First-principles data

## tetragonal ordered SrPd2P1.5Sb0.5 [P-4m2, tetragonal], neutral Sb(i) defect, 30-atom supercell
r²SCAN+SOC results
density of states within about 0.4 eV of the Fermi level: 0.343 states/eV per atom

## rhombohedral HgGaSbTe [R3m, rhombohedral], (11-20)-oriented surface, 4.4-Å-thick slab
r²SCAN+D3(BJ) results
ionization energy: 5.2 eV

## monoclinic ordered YTa0.5Nb0.5N2O [C2, monoclinic]
DD-r²SCANH results
calculated band gap: 2.0 eV

## tetragonal Ba3Ta2O7 [I4/mmm, tetragonal], neutral V(O) defect (site 3 of 3), 24-site supercell, all Δμ = 0 relative to the elemental phases
MACE-MPA-0 (machine-learned potential) results
formation energy: 6.0 eV

## triclinic Ni8SnAs2 [P-1, triclinic]
MS-PBEl results
density of states within about 0.4 eV of the Fermi level: 0.720 states/eV per atom

## orthorhombic Au2Ag [Cmcm, orthorhombic]
EAM (force field) results
volume: 17 Å³/atom

## tetragonal Sr2Mg4InGe3 [P-4m2, tetragonal], neutral V(Ge) defect (4-fold site), 30-site supercell, all Δμ = 0 relative to the elemental phases
HSE results
remark: doubtful: it includes the strain energy of another functional's geometry
formation energy: 1.2 eV

## hexagonal SrAu3Zn2 [P6/mmm, hexagonal]
BEEF-vdW results
remark: doubtful: it includes the strain energy of another functional's geometry
formation energy: -0.4 eV/atom